According to PBEsol, Cu2SiS2Te (space group Imm2, no. 44) (16 GPa) has a volume of 17.0 Å³ per atom. According to LDA, In2Si2S3O3 (space group P1, no. 1) (+1% uniaxial deformation along [001]) has a calculated smallest direct gap of 1.724 eV. According to SCAN, Cs2BeO2 (space group I4/mmm, no. 139) has a volume of 24.3 Å³ per atom. According to PET-OMat-S (machine-learned potential), Sr2Mg2Pd2SnGe3 (space group C2, no. 5) has a volume of 22.4 Å³ per atom. According to PET-OMat-S (machine-learned potential), ScRh2Pt (space group P4/mmm) (remark: without LO-TO splitting) has a highest zone-center phonon frequency of 235 cm⁻¹. According to r2SCAN, CrNiO3 (space group R-3) has a density of 5.617 g/cm³, a mean distance to the nearest neighbour of 1.877 Å, a lattice constant a of 4.888 Å, a lattice constant c of 13.60 Å and a mean distance from the Cr site to its 6 nearest neighbours of 1.920 Å. According to PET-MAD-S 1.6 (machine-learned potential), TaTiN2 (space group Pmn21, no. 31) has a lowest optical phonon at the zone centre (negative if imaginary) of -50.07 cm⁻¹. According to HSE06, MgSbTe2Br (space group C2/m, no. 12) has a lowest optical phonon at the zone centre (negative if imaginary) of 37.54 cm⁻¹.